When Al1 Ni1 (B2, Pm-3m) is measured, the formation enthalpy is -120 kJ/mol. Calculations on trigonal Al1 Ni1 (P3m1) with HSE (remark: doubtful: it includes the strain energy of another functional's geometry) yield a formation energy per atom of -0.25 eV/atom. Calculations on TaW2CN2 (C2) (at 5 GPa) with PET-OMat-S (machine-learned potential) (remark: without LO-TO splitting) yield a highest phonon wavenumber at q = 0 (without LO–TO splitting) of 684 1/cm. Calculations on tetragonal C1 In1 Ti2 Y1 (P4/mmm) with N12 yield a mean atomic volume of 17.3 Å³/atom. Calculations on triclinic Al1 Ga1 S1 Se1 Te1 (P1) with HISS yield an electron effective mass of 0.33 m₀.